First-principles data

Formula & Space group & Case & Method & Result \\
\hline
CGa$_2$NTi$_4$ & P$\bar{3}$m1 & - & GGA-PBEsol & mean atomic volume 13.0 Å³/atom \\
Zr3VN4 & Pmm2 & - & mBEEF & density of states N(E) averaged over approximately E$_F$ ± 0.2 eV 0.483 states/eV per atom \\
HfZrS3Se & Pm & - & r2SCAN+D3(BJ) & lowest q = 0 optical phonon frequency ν$_{opt}$ (minus sign if imaginary) 65.02 cm^-1 \\
Se$_2$TeZn$_3$ & Imm2 & (001) plane strained biaxially by -3% & HSE & computed bandgap energy 2.03 eV \\